Crystal	Symmetry	Case	Functional	Remark	Result
Ir$_2$TbB$_2$	Fddd	-	BEEF-vdW	-	net magnetic moment 1.15 μB per atom
Ru$_6$Nb$_7$B$_8$	P6/m	Al atom occupying a B lattice site (6-fold site), 1 in 16	MACE-MPA-0 (machine-learned potential)	-	substitution energy 1.13 eV
MnMgGe	P4/nmm	(100) surface, 9.6 Å film	LDA	-	calculated band gap 0.00 eV
Ag$_3$K$_3$Sb$_2$	R-3m	-	SevenNet-0+D3(BJ) (machine-learned potential)	-	bulk modulus 23 GPa
Zn$_4$PdHf	P4/mmm	-	r²SCAN	-	lattice constant a 3.021 Å; lattice constant c 9.979 Å
Ag$_3$Au$_2$La$_3$	P-62m	(10-10) surface, 6.4 Å film	PBEsol	-	surface energy 1.17 J/m²
W3MoSe3Te5	Cm	neutral Te vacancy (site 2 of 5), 24-atom cell, from the pure elements	r²SCAN-L	doubtful: it includes the strain energy of another functional's geometry	formation energy 2.37 eV
AlNaP$_2$Se$_6$	C2	isolated sheet, 1 layer	r²SCAN+rVV10	-	cleavage energy 0.24 J/m²
HfCuInS$_3$	P2$_1$/m	-	HSE06	-	calculated band gap 1.35 eV
LiZn2AlO4	I-42m	-	HSE06	-	calculated widest gap near the Fermi level 4.350 eV; calculated gap between filled and empty levels 4.350 eV
Al$_3$CoLa$_3$Si$_2$	P-62m	(10-10) surface, 6.1 Å film	r²SCAN+rVV10	-	density of states within about 0.2 eV of the Fermi level 0.782 states/eV per atom
Pt$_3$VSe$_5$Te$_3$	P3m1	-	PBEsol+DMFT	-	largest lasting moment of a d shell in the paramagnet 2.065 μB; largest instantaneous moment of a d shell 2.547 μB
CdSr2Ca2O5	Cm	-	SevenNet-l3i5 (machine-learned potential)	-	volume 15.4 Å³ per atom
In$_3$AgZr$_5$	P6$_3$/mcm	neutral In on the Ag site, 36-atom cell, from the pure elements	LDA	doubtful: it includes the strain energy of another functional's geometry	formation energy -0.86 eV
Ag2Zn8Ga	C2/m	(001) surface, 19.0 Å film	r²SCAN	-	work function 4.18 eV
Zr3Al2	P42/mnm	(100) surface, 11.4 Å film	vdW-DF2	doubtful: it includes the strain energy of another functional's geometry	surface energy 1.62 J/m²